compound  space group  case  method  remark  result
molybdenum phosphide  P-6m2  free-standing 0.8 nm thick (0001) film, 5-atomic-layer slab, Mo termination on both surfaces, ordered F overlayer adsorbed on the upper one at a coverage of 5.5 atoms/nm², 300 K, current ∥ [11-20]  r²SCAN  not checked against measurements  ballistic Landauer conductance per width 5.96 G₀/nm; Sharvin conductance per unit cross section G_Sh/A 0.580 ×10¹⁵ S/m²; ballistic conductance per unit area normalised by its bulk value 0.968; fraction of bulk conductivity at the same constant scattering time 0.377
rhodium aluminide  Pm-3m  free-standing 1.05 nm thick (110) film, 5 atomic layers thick, top surface covered by an ordered oxygen overlayer at 8 atoms nm⁻², T = 300 K, current ∥ [1-10]  r²SCAN  not checked against measurements  ballistic Landauer conductance per width 4.15 G₀/nm; Sharvin conductance per unit cross section G_Sh/A 0.306 ×10¹⁵ S/m²; ballistic conductance per unit area normalised by its bulk value 0.743; fraction of bulk conductivity at the same constant scattering time 0.441; G_bal/G_bal,clean along the same crystal direction 0.790
ruthenium  P6₃/mmc  free-standing 1.17 nm thick (10-10) film, 10 atomic layers, both surfaces Ru-terminated and cleaved 0.78 Å above the next layer, T = 300 K, transport along [0001]  PBEsol on rescaled r2SCAN geometries  not checked against measurements; functionals differ widely on its moments  ballistic Landauer conductance per width 17.2 G₀/nm; Sharvin conductance per unit cross section G_Sh/A 1.14 ×10¹⁵ S/m²; ballistic conductance per unit area normalised by its bulk value 0.675; fraction of bulk conductivity at the same constant scattering time 0.369; majority-spin fraction of the ballistic conductance 53 %
titanium nitride  Fm-3m  free-standing 0.45 nm thick (110) film, thickness 3 ML, temperature 300 K, current direction [1-10]  r²SCAN  not checked against measurements  ballistic Landauer conductance per width 5.42 G₀/nm; Sharvin conductance per unit cross section G_Sh/A 0.934 ×10¹⁵ S/m²; ballistic conductance per unit area normalised by its bulk value 0.744; fraction of bulk conductivity at the same constant scattering time 0.469